Simulation summary

With DD-PBE0 on HSE06 geometries, we obtain for Cr_Si in sinoite (disilicon dinitride oxide) (charge -2, spin 2, about C1 symmetry, nucleus: Si with 1 O at 1.58 Å and 3 N at 1.74 to 1.75 Å, 2.98 Å from the atom with the most spin) (remark: the isotropic part lacks core polarization) an isotropic ²⁹Si hyperfine parameter A_iso of -3.93 MHz and a ²⁹Si anisotropic hyperfine parameter b (with A∥ = a + 2b) of -0.54 MHz.
With r2SCAN on HSE06 geometries, we obtain for the (Sb_Si–Au_Si) defect complex in silicon (charge 0, spin 1, about C3v symmetry, nucleus: Si with 3 Si at 2.33 to 2.35 Å and 1 Sb at 2.53 Å, 4.17 Å from the atom with the most spin, mean of 3 alike) (remark: the ground state is unsure; the isotropic part lacks core polarization) an isotropic ²⁹Si hyperfine parameter A_iso of -3.39 MHz and a ²⁹Si anisotropic hyperfine parameter b (with A∥ = a + 2b) of -1.26 MHz.